Simulation summary

[r2SCAN] cubic NiRe3 in Pm-3m, cubic: V/N = 13.6 A^3/atom
[r2SCAN] orthorhombic Pt2Pd3La in Cmmm, orthorhombic: calculated bandgap energy = 0.00 eV
[r2SCAN+U] Cs2CoO3 in Cmce: magnetic moment per atom = 0.00 μB/atom
[r2SCAN] cubic PbTiO3 in Pm-3m, (211) surface: specific surface energy = 0.85 J m⁻²
[r2SCAN] cubic V2HfO7 in Pa-3, cubic: magnetic moment per atom = 0.00 μB/atom
[PBEsol] Mo3Se4 in R-3: ρ = 6.93 g/cm^3, signed distance to the hull of all other phases (positive above) = 66 meV per atom, density of states at the Fermi energy = 0.76 per eV per atom; vs measured: density 6.81 g/cm³ (rhombohedral Chevrel phase)
[r2SCAN+rVV10] cubic BiAgRb2F6 in Fm-3m, cubic, (100) face (remark: from the mean of two faces 0.6 eV apart; about 1.0 eV more on a face of like energy; a learned potential puts a cut that couldn't be used 0.06 J/m² lower; the crystal distorts in a learned potential): semilocal electron affinity χ = E_vac − E_C = 1.25 eV, IE (semilocal DFT) = 4.12 eV
[r2SCAN] Ti4NbIn3 in P4/mmm: rigidity modulus = 57 GPa, Young's modulus E = 148 GPa